Q: What does DFT-r2SCAN give for Ni₅PdAl₆ in Cmmm?
A: The stiffness coefficient c44 is 123 GPa, the stiffness coefficient c55 is 124 GPa and the stiffness coefficient c66 is 39.5 GPa.

Q: What does DFT-r2SCAN give for Ca₃Zn₂P₄ in C2/m?
A: The stiffness coefficient c46 is 6.8 GPa.

Q: What does DFT-r2SCAN give for Sc₂SbSe in P4/mmm?
A: The stiffness coefficient c11 is 134 GPa, the stiffness coefficient c12 is 69.7 GPa, the stiffness coefficient c13 is 25.8 GPa, the stiffness coefficient c33 is 182 GPa, the stiffness coefficient c44 is 34.7 GPa and the stiffness coefficient c66 is 77.3 GPa.

Task: estimate the DFT-r2SCAN result for AuGeAs in C2.
Answer: stiffness coefficient c44 64.3 GPa, stiffness coefficient c55 61.6 GPa, stiffness coefficient c66 22.3 GPa, stiffness coefficient c15 -26.6 GPa, stiffness coefficient c25 -4.9 GPa and stiffness coefficient c35 -49.7 GPa

Task: estimate the DFT-r2SCAN result for Y₃ZnGa₃ in C2/m.
Answer: stiffness coefficient c44 70.8 GPa, stiffness coefficient c55 49.1 GPa, stiffness coefficient c66 55.3 GPa, stiffness coefficient c15 1.5 GPa, stiffness coefficient c25 3.5 GPa and stiffness coefficient c35 2.5 GPa

Q: What does DFT-r2SCAN give for AgMg(CO₃)₂ in P1̄?
A: The stiffness coefficient c44 is 35.5 GPa, the stiffness coefficient c55 is 38.4 GPa, the stiffness coefficient c66 is 63.1 GPa, the stiffness coefficient c14 is -23.8 GPa, the stiffness coefficient c15 is 5.0 GPa and the stiffness coefficient c16 is 8.8 GPa.

Q: What does r2SCAN+rVV10 give for GeSbS in C2/m?
A: The stiffness coefficient c44 is 4.9 GPa, the stiffness coefficient c55 is 15.9 GPa, the stiffness coefficient c66 is 1.8 GPa, the stiffness coefficient c15 is -1.9 GPa, the stiffness coefficient c25 is -0.6 GPa and the stiffness coefficient c35 is -6.4 GPa.

Task: estimate the DFT-r2SCAN result for Zr2Cr3Fe in Amm2.
Answer: stiffness coefficient c44 60.0 GPa, stiffness coefficient c55 47.3 GPa and stiffness coefficient c66 35.0 GPa